Simulation summary

## a-Al2O3 on a-In3GaZn2O8, O atom (bonded to 1 N at 1.39 Å and 2 Ga at 1.92 to 2.02 Å; bonded to the added N; 1.9 Å into the amorphous In3GaZn2O8 from the interface) at an O vacancy with added NH (charge +6; 0.6 Å into the amorphous In3GaZn2O8 from the interface) in a stack
HSE06 ΔSCF results
remark: atoms' shifts narrowly missed their lab check; one small model of the interface; includes a wider rearrangement of the stack; an unsure alignment; atoms move off their sites; the passivant doesn't stay bonded at the defect
core-level O 1s binding-energy shift (relative to the same atom without the defect): 4.16 eV

## amorphous In-Ga-O with In:Ga = 1:5, O atom (neighbours Ga at 1.80 Å (which has 4 O), Ga at 1.84 Å (3 O); 3.26 Å from the defect) at an O vacancy holding one H (charge -1; as H on metal; the missing O was bonded to 1 In and 2 Ga; nearest metals Ga at 1.8 Å, In at 2.1 Å, Ga at 2.1 Å, Ga at 3.4 Å and Ga at 3.6 Å)
HSE06 ΔSCF on r²SCAN geometries results
remark: not checked against measurements; a learned potential made the glass; metals trap two of the electrons, and in HSE06 such forms are almost never as stable as charge +1; without the cell's charged background, about 0.2 eV higher per unit of positive charge
core-level O 1s binding-energy shift (relative to its element's mean in the defect-free film): -1.45 eV

## amorphous Al2O3 sandwiched between Mo(110) electrodes with 6.2 additional O atoms/nm², O atom (bonded to 2 Al at 1.81 to 1.84 Å and 1 Mo at 2.16 Å; 2.7 Å from the defect's centre; 1.9 Å into the amorphous Al2O3 from the electrode's outer plane) at interstitial O (1.1 Å outside the electrode's outer plane) in a stack
r²SCAN ΔSCF results
remark: atoms' shifts narrowly missed their lab check; one small model of the interface; the stack has a lower, rebuilt form
core-level O 1s binding-energy shift (relative to the same atom without the defect): -0.30 eV

## amorphous Ga-Zn-O with Ga:Zn = 1:1, O atom (neighbours Zn at 1.98 Å (which has 4 O), Zn at 1.98 Å (4 O), Zn at 2.01 Å (4 O), Zn at 2.03 Å (4 O); 2.69 Å from the defect) at an O vacancy (charge +2; the missing O was bonded to 1 Ga and 2 Zn; nearest metals Zn at 1.9 Å, Ga at 2.4 Å, Zn at 2.4 Å, Ga at 2.7 Å and Zn at 2.8 Å)
HSE06 ΔSCF on r²SCAN geometries results
remark: not checked against measurements; a learned potential made the glass; without the cell's charged background, about 0.2 eV higher per unit of positive charge
core-level O 1s binding-energy shift (relative to its element's mean in the defect-free film): -0.21 eV

## Pt/a-Al2O3/Pt junction with (111)-oriented electrodes, O atom (bonded to 2 Al at 1.74 to 1.75 Å and 1 Pt at 2.07 Å; 1.9 Å into the amorphous Al2O3 from the electrode's outer plane) in a stack
LAK ΔSCF on r²SCAN geometries results
remark: atoms' shifts narrowly missed their lab check; one small model of the interface; the shift's zero is unsure by a few tenths of an eV
core-level O 1s binding-energy shift (relative to the mean line 3 to 5.5 Å from the metal in the amorphous Al2O3): -1.05 eV

## rhombohedral lanthanum aluminum oxide (No. 167), Sb incorporated on the Al sublattice, charge 0, atom: O with 1 Al at 1.88 Å, 1 Sb at 2.08 Å and 4 La at 2.50 to 3.02 Å, 2.1 Å from the defect
PBEsol ΔSCF on r²SCAN geometries results
remark: such values missed their lab check
core-level O 1s binding-energy shift (relative to the perfect crystal): 0.03 eV

## a-InGaZnO (In:Ga:Zn = 5:1:3), O atom (neighbours Ga at 1.83 Å (which has 4 O), In at 2.07 Å (6 O), In at 2.17 Å (4 O), In at 2.37 Å (6 O); 3.84 Å from the defect) at an O vacancy holding one H (charge -1; as H on metal; the missing O was bonded to 2 In and 2 Zn; nearest metals Zn at 1.7 Å, Zn at 2.0 Å, In at 2.3 Å, In at 2.4 Å and Ga at 3.5 Å)
HSE06 ΔSCF on r²SCAN geometries results
remark: not checked against measurements; a learned potential made the glass; it may ionize in a larger cell; metals trap two of the electrons, and in HSE06 such forms are almost never as stable as charge +1; without the cell's charged background, about 0.2 eV higher per unit of positive charge
core-level O 1s binding-energy shift (relative to its element's mean in the defect-free film): 0.02 eV

## bare MgO(100), O atom (bonded to C; O-C 1.14 Å; one of 2 alike) of intact adsorbed Mo(CO)6, coverage 0.71 per nm²
r²SCAN ΔSCF on r²SCAN+rVV10 geometries results
remark: not checked against measurements; a bond of the surface opens
core-level O 1s binding-energy shift (relative to O bonded to C in gaseous hexacarbonylmolybdenum): -1.81 eV
initial-state part of the O 1s shift (relative to O bonded to C in gaseous hexacarbonylmolybdenum): -1.00 eV
final-state (screening) part of the O 1s shift (relative to O bonded to C in gaseous hexacarbonylmolybdenum): -0.81 eV

## a-InGaZnO (In:Ga:Zn = 1:4:1), O atom (neighbours Ga at 1.81 Å (which has 4 O), Ga at 1.82 Å (4 O), Zn at 2.03 Å (5 O)), defect-free, quenched sample 3
LAK ΔSCF on r²SCAN geometries results
remark: not checked against measurements; a learned potential made the glass
core-level O 1s binding-energy shift (relative to its element's mean in the defect-free film): 0.16 eV

## amorphous HfO2 film on a monolayer of WS2, O atom (bonded to 3 Hf at 2.00 to 2.18 Å; 2.4 Å from the defect's centre; 4.1 Å into the amorphous HfO2 from the interface) at an O vacancy (charge +1; spin moment 1 μB; 3.2 Å into the amorphous HfO2 from the interface) in a stack
r²SCAN ΔSCF on HSE06+D3(BJ) geometries results
remark: atoms' shifts narrowly missed their lab check; one small model of the interface; the mean of any spin-split line
core-level O 1s binding-energy shift (relative to the mean line inside the amorphous HfO2 without the defect): 0.39 eV

## a-InGaZnO (In:Ga:Zn = 1:3:6), O atom (of a hydroxyl; neighbours Zn at 2.01 Å (which has 4 O), In at 2.24 Å (4 O); H at 0.980 Å; 0.98 Å from the defect) at interstitial H (charge -1; as a hydroxyl; nearest metals Zn at 2.5 Å, Zn at 2.6 Å, In at 2.7 Å, In at 2.8 Å and In at 3.1 Å)
r²SCAN ΔSCF results
remark: a learned potential made the glass; metals trap two of the electrons, and in HSE06 such forms are almost never as stable as charge +1; without the cell's charged background, about 0.2 eV higher per unit of positive charge
core-level O 1s binding-energy shift (relative to its element's mean in the defect-free film): 0.24 eV

## a-InGaZnO (In:Ga:Zn = 10:1:1), O atom (neighbours Ga at 1.87 Å (which has 4 O), Ga at 1.88 Å (4 O), In at 2.07 Å (4 O)), defect-free, quenched sample 6
r²SCAN ΔSCF results
remark: not checked against measurements; a learned potential made the glass
core-level O 1s binding-energy shift (relative to its element's mean in the defect-free film): 1.23 eV

## Mo(110)–monoclinic HfO2(010)–Mo(110) junction with O added at an areal density of 5.6 nm⁻², O atom (bonded to 4 Hf at 2.12 to 2.21 Å; 2.6 Å from the defect's centre; 4.2 Å into the monoclinic HfO2(010) from the electrode's outer plane) at N on O's site (4.5 Å into the monoclinic HfO2(010) from the electrode's outer plane) in a stack
PBEsol ΔSCF on r²SCAN geometries results
remark: atoms' shifts narrowly missed their lab check; one small model of the interface
core-level O 1s binding-energy shift (relative to the same atom without the defect): -0.20 eV
initial-state part of the O 1s shift (relative to the same atom without the defect): -0.19 eV
final-state (screening) part of the O 1s shift (relative to the same atom without the defect): -0.01 eV

## α-cristobalite SiO2(101) surface with 4.9 single silanol groups per nm², O atom (in C8H21HfN2O2; bonded to H and C; accepting 2 H bonds from O, donating an H bond to O) of the adsorbed product of the step O-Hf(NEtMe)3* + glycol → O-Hf(NEtMe)2(OCH2CH2OH)* + HNEtMe (earlier: Hf(NEtMe)4 binds at O-H and loses NEtMe as HNEtMe), coverage 0.61 per nm²
r²SCAN ΔSCF on r²SCAN+rVV10 geometries results
remark: not checked against measurements; the product may have lower forms
core-level O 1s binding-energy shift (relative to O bonded to H and C in gaseous glycol, a mean over 2 such atoms): 0.20 eV
initial-state part of the O 1s shift (relative to O bonded to H and C in gaseous glycol, a mean over 2 such atoms): 1.59 eV
final-state (screening) part of the O 1s shift (relative to O bonded to H and C in gaseous glycol, a mean over 2 such atoms): -1.39 eV

## p(2×2)-O/Ir(111) (0.25 ML, fcc hollow), O atom (in Cl3OW; bonded to W) of reacted WOCl4 (split into Cl3OW (on Ir and O) and Cl (on Ir)), coverage 0.98 per nm²
PBEsol ΔSCF on r²SCAN+rVV10 geometries results
remark: not checked against measurements; other products may be lower
core-level O 1s binding-energy shift (relative to O bonded to W in gaseous WOCl4, after adding the adsorbate-free surface's work function): -2.68 eV

## amorphous In-Zn oxide (In:Zn = 1:5), O atom (neighbours Zn at 1.88 Å (which has 4 O), Zn at 1.99 Å (5 O), Zn at 2.03 Å (5 O), Zn at 2.13 Å (5 O)), defect-free, quenched sample 4
r²SCAN ΔSCF results
remark: not checked against measurements; a learned potential made the glass
core-level O 1s binding-energy shift (relative to its element's mean in the defect-free film): -0.52 eV

## TiN(111)/orthorhombic Hf0.5Zr0.5O2/TiN(111) stack with 5.6 additional O atoms per nm², O atom (bonded to 2 Hf at 2.05 to 2.30 Å and 2 Zr at 2.10 to 2.46 Å; 2.5 Å from the defect's centre; 4.1 Å into the orthorhombic Hf0.5Zr0.5O2 from the electrode's outer plane that the polarization points away from) at an O vacancy (4.0 Å into the orthorhombic Hf0.5Zr0.5O2 from the electrode's outer plane that the polarization points away from) in a stack
r²SCAN ΔSCF results
remark: atoms' shifts narrowly missed their lab check; one small model of the interface; the oxide has a head-to-head domain wall
core-level O 1s binding-energy shift (relative to the same atom without the defect): -0.05 eV

## a-InGaZnO (In:Ga:Zn = 3:1:1), O atom (neighbours In at 2.03 Å (which has 6 O), In at 2.05 Å (6 O), In at 2.10 Å (6 O)), defect-free, quenched sample 8
HSE06 ΔSCF on r²SCAN geometries results
remark: not checked against measurements; a learned potential made the glass
core-level O 1s binding-energy shift (relative to its element's mean in the defect-free film): -0.61 eV

## a-InGaZnO (In:Ga:Zn = 1:1:2), O atom (neighbours Zn at 1.90 Å (which has 4 O), Zn at 2.04 Å (4 O), In at 2.14 Å (5 O), In at 2.39 Å (6 O)), defect-free, quenched sample 8
r²SCAN ΔSCF results
remark: not checked against measurements; a learned potential made the glass
core-level O 1s binding-energy shift (relative to its element's mean in the defect-free film): -0.03 eV

## SiO2 on (111) silicon, O atom (bonded to 2 Si at 1.62 to 1.64 Å with an angle of 153°; 1.9 Å from the defect's centre; 1.0 Å into the amorphous SiO2 from the interface) at a Si vacancy (charge -1; spin moment 1 μB; 0.9 Å into the Si from the interface) in a stack
HSE06 ΔSCF results
remark: atoms' shifts narrowly missed their lab check; one small model of the interface; the mean of any spin-split line; the carrier is trapped on other atoms nearby
core-level O 1s binding-energy shift (relative to the same atom without the defect): -0.24 eV

## amorphous InGaZnO4 with a low mass density of 4.75 g cm⁻³, O atom (of a hydroxyl; neighbours Ga at 1.91 Å (which has 4 O), Zn at 1.93 Å (3 O); H at 0.994 Å; 0.99 Å from the defect) at two interstitial H from a split H2 (charge 0; as one H on metal and a hydroxyl; the metals nearest to either H are Zn at 1.6 Å, Ga at 2.5 Å, Zn at 2.5 Å, Ga at 3.2 Å and In at 3.7 Å)
HSE06 ΔSCF on r²SCAN geometries results
remark: a learned potential made the glass
core-level O 1s binding-energy shift (relative to its element's mean in the defect-free film): 1.86 eV

## a-InGaZnO (In:Ga:Zn = 2:3:1), O atom (of those within 4 Å) whose 1s level changes most at an O vacancy holding two H (charge 0)
LAK ΔSCF on r²SCAN geometries results
remark: not checked against measurements; a learned potential made the glass; some sites include a lasting rearrangement of the glass
core-level O 1s binding-energy shift (relative to its element's mean in the defect-free film, mean over 8 sites): -0.13 eV
core-level O 1s binding-energy shift (relative to its element's mean in the defect-free film, lowest of 8 sites): -1.13 eV
core-level O 1s binding-energy shift (relative to its element's mean in the defect-free film, highest of 8 sites): 0.33 eV
scatter (1σ) of the core-level O 1s binding-energy shift (over 8 sites): 0.45 eV

## a-InGaZnO (In:Ga:Zn = 2:1:3), O atom (neighbours Zn at 1.99 Å (which has 4 O), Zn at 2.00 Å (4 O), In at 2.33 Å (6 O), In at 2.42 Å (6 O), In at 2.58 Å (6 O); 2.69 Å from the defect) at an O vacancy holding one H (charge -1; as H on metal; the missing O was bonded to 1 In and 3 Zn; nearest metals Zn at 2.0 Å, Zn at 2.2 Å, In at 2.2 Å, Zn at 2.4 Å and Zn at 3.2 Å)
r²SCAN ΔSCF results
remark: not checked against measurements; a learned potential made the glass; it may ionize in a larger cell; metals trap two of the electrons, and in HSE06 such forms are almost never as stable as charge +1; without the cell's charged background, about 0.2 eV higher per unit of positive charge
core-level O 1s binding-energy shift (relative to its element's mean in the defect-free film): -0.35 eV

## monoclinic hafnium dioxide (No. 14), Sn–Zr complex (Sn_Hf–Zr_Hf), charge 0, atom: O with 1 Sn at 2.05 Å, 1 Zr at 2.07 Å and 1 Hf at 2.13 Å, 2.0 Å from the defect
HSE06 ΔSCF on r²SCAN geometries results
remark: such values missed their lab check
core-level O 1s binding-energy shift (relative to the same site in the perfect crystal): 0.04 eV
core-level O 1s binding-energy shift (relative to the mean over O's sites in the perfect crystal): -0.22 eV

## amorphous In-Zn oxide (In:Zn = 5:1), O atom (neighbours Zn at 1.90 Å (which has 4 O), In at 2.05 Å (5 O), In at 2.21 Å (4 O), In at 2.38 Å (6 O); 2.36 Å from the defect) at an O vacancy (charge 0; the missing O was bonded to 3 In; nearest metals In at 1.8 Å, In at 1.9 Å, In at 2.4 Å, Zn at 3.0 Å and In at 3.8 Å)
LAK ΔSCF on r²SCAN geometries results
remark: not checked against measurements; a learned potential made the glass
core-level O 1s binding-energy shift (relative to its element's mean in the defect-free film): 0.40 eV

## amorphous Al2O3 with 7.2 OH per nm², O atom (bonded to C and Hf, and to Al of the surface) of intact adsorbed Hf(OEt)4, coverage 0.45 per nm²
PBEsol ΔSCF on r²SCAN+rVV10 geometries results
remark: not checked against measurements; one small patch, and a learned potential made the glass; the surface is metastable, as it has a lower form; a bond of the surface opens
core-level O 1s binding-energy shift (relative to O bonded to C and Hf in gaseous Hf(OEt)4, a mean over 4 such atoms): -0.47 eV

## amorphous Ga-Zn-O with Ga:Zn = 5:1, O atom (of a hydroxyl; neighbours Ga at 2.02 Å (which has 5 O), Ga at 2.04 Å (5 O); H at 0.967 Å; 0.97 Å from the defect) at interstitial H (charge -1; as a hydroxyl; nearest metals Ga at 2.4 Å, Ga at 2.5 Å, Ga at 2.9 Å, Ga at 3.0 Å and Ga at 3.2 Å)
r²SCAN ΔSCF results
remark: a learned potential made the glass; metals trap two of the electrons; includes a lasting rearrangement of the glass; without the cell's charged background, about 0.2 eV higher per unit of positive charge
core-level O 1s binding-energy shift (relative to its element's mean in the defect-free film): 0.41 eV

## amorphous In-Ga oxide (In:Ga = 3:1), O atom (neighbours Ga at 1.98 Å (which has 5 O), Ga at 2.03 Å (5 O), In at 2.22 Å (6 O), In at 2.24 Å (6 O)), defect-free, quenched sample 7
r²SCAN ΔSCF results
remark: not checked against measurements; a learned potential made the glass
core-level O 1s binding-energy shift (relative to its element's mean in the defect-free film): 0.17 eV

## a-InGaZnO (In:Ga:Zn = 2:1:2), O atom (neighbours Ga at 1.81 Å (which has 4 O), Zn at 2.00 Å (4 O), In at 2.11 Å (5 O)), defect-free, quenched sample 6
LAK ΔSCF on r²SCAN geometries results
remark: not checked against measurements; a learned potential made the glass
core-level O 1s binding-energy shift (relative to its element's mean in the defect-free film): -0.17 eV

## nitrided SiO2 on the (0001) and (000-1) faces of 4H-SiC, O atom (bonded to 1 C at 1.43 Å and 1 Si at 1.62 Å with an angle of 137°; 2.6 Å from the defect's centre; 0.6 Å into the amorphous SiO2 from the interface at the C face (000-1) of 4H-SiC) at interstitial H (charge +1; 0.1 Å into the amorphous SiO2 from the interface at the C face (000-1) of 4H-SiC) in a stack
PBEsol ΔSCF on HSE06 geometries results
remark: atoms' shifts narrowly missed their lab check; one small model of the interface
core-level O 1s binding-energy shift (relative to the mean line inside the amorphous SiO2 without the defect): 0.27 eV
initial-state part of the O 1s shift (relative to the mean line inside the amorphous SiO2 without the defect): 1.11 eV
final-state (screening) part of the O 1s shift (relative to the mean line inside the amorphous SiO2 without the defect): -0.84 eV

## amorphous Al2O3 between TaN(001) electrodes, O atom (bonded to 2 Al at 1.70 to 1.74 Å with an angle of 126°; 4.0 Å into the amorphous Al2O3 from the electrode's outer plane) in a stack
r²SCAN ΔSCF results
remark: atoms' shifts narrowly missed their lab check; one small model of the interface; the stack has a lower, rebuilt form; the shift's zero is unsure by a few tenths of an eV
core-level O 1s binding-energy shift (relative to the mean line 3 to 5.5 Å from the metal in the amorphous Al2O3): -0.87 eV

## a-Al2O3 on a-SiO2, O atom (bonded to 2 Al at 1.68 to 1.70 Å with an angle of 164°; 3.0 Å from the defect's centre; 4.8 Å into the amorphous Al2O3 from the interface) at an O vacancy with added 2 H (charge 0; 2.2 Å into the amorphous Al2O3 from the interface) in a stack
r²SCAN ΔSCF on HSE06 geometries results
remark: atoms' shifts narrowly missed their lab check; one small model of the interface
core-level O 1s binding-energy shift (relative to the mean line inside the amorphous Al2O3 without the defect): -1.23 eV